DFT results

Calculations on a freestanding Hf₀.₅Zr₀.₅O₂ membrane with (101) faces and 8 cation layers, derived from the polar oIII polymorph (Pca2_1) (polarization along c, alternating Hf and Zr planes, biaxially strained by -1.5%, passivated with 1 OH⁻ (positive face) and 1 H⁺ (negative face) per 36 Å² cell) with HSE06 on r²SCAN+rVV10 geometries (remark: not checked against measurements; the bare film is only metastable; sensitive to the arrangement of H) yield a change in ionisation energy from the bare film (from the bulk band edge, mean of both faces) of -0.45 eV.